PdIn2Br4Cl2 (I4/mmm) (-1% uniaxial strain along [001]) was studied in HSE06, where its volume equals 29.7 Å³ per atom.
Within MACE-MPA-0 (machine-learned potential), NaBiTi2O6 (C2/m, #12) is found to have a shear modulus (Hill average) of 35.71 GPa, a Young's modulus (Hill average) of 92.25 GPa, an energy relative to the C2/c structure of 13.71 meV/atom, a Poisson's ratio (Hill average) of 0.292, a longitudinal speed of sound in a polycrystal of 5.246 km/s and a transverse speed of sound in a polycrystal of 2.844 km/s.
Within PET-OMAD-S (machine-learned potential), CdGaSbTe (R3m, #160) is found to have a shear modulus (Hill average) of 20.84 GPa, a Young's modulus (Hill average) of 53.53 GPa, an elastic constant C11 of 71.16 GPa, an elastic constant C12 of 24.26 GPa, an elastic constant C13 of 24.86 GPa and an elastic constant C33 of 82.84 GPa.
Within DD-r2SCANH, Mg2GeO4 (I-42d, #122) (+1.5% isotropic strain within the (001) plane) is found to have a calculated band gap of 6.95 eV. When Mg2GeO4 (spinel, Fd-3m) is measured, the optical gap is 5.1 eV (film, spectroscopic ellipsometry).
CaLaIr3Rh (R-3m, #166) was studied in HSE06 (remark: doubtful: it includes the strain energy of another functional's geometry), where its formation energy equals -0.66 eV per atom.
Within vdW-DF, CoPt12Rh3 (P4/mmm, #123) is found to have a calculated band gap of 0.00 eV.
Within HSE06, Ag2Ge4O9 (Pca21) is found to have a calculated band gap of 2.14 eV.
Within r2SCAN, MgHf2Ni9 (P4/mmm) is found to have a formation energy of -0.36 eV per atom.
Within LDA, Cd3Zn2Se5 (I-4m2, #119) is found to have a formation energy of -0.50 eV per atom.
Hf2ScN (R3m, #160) was studied in PET-OMAD-S (machine-learned potential), where its volume equals 17.2 Å³ per atom.
Within HSE06, CsSnBiBr6 (P-31m, #162) is found to have a formation energy of -1.07 eV per atom.
Within SevenNet-0 (machine-learned potential), Cd2Hf7O16 (R-3, #148) (remark: without LO-TO splitting) is found to have a highest zone-center phonon of 776 cm⁻¹.